{"formula": "Co2Ag3", "sg": "R-3m", "xc": "DFT-PBEsol", "E_f [eV atom⁻¹]": 0.38}
{"formula": "Ag2ZnBr2I2", "sg": "P1", "xc": "DFT (LDA)", "hole conductivity effective mass (directional harmonic mean) [m_0]": 0.451}
{"formula": "TaPt3", "sg": "Fm-3m", "xc": "PBEsol+SOC", "remark": "without LO-TO splitting", "highest Γ-point phonon frequency [cm-1]": 158}
{"formula": "CaZrSeO6", "sg": "P312", "case": "on the lattice of CaZrTeO6", "xc": "DFT-PBEsol", "polycrystalline shear modulus in the Voigt-Reuss-Hill approximation [GPa]": 41.27, "Hill-averaged Young's modulus [GPa]": 105.0, "C11 [GPa]": 200.2, "C12 [GPa]": 94.00, "C13 [GPa]": 27.65}